| crystal | symmetry | functional | net moment [μB per atom] |
|---|---|---|---|
| Gd3Ni2Pb | Pnma | DFT-r2SCAN | 3.81 |
| Si₃Ta₄ | No. 69 | DFT-r2SCAN | 0.00 |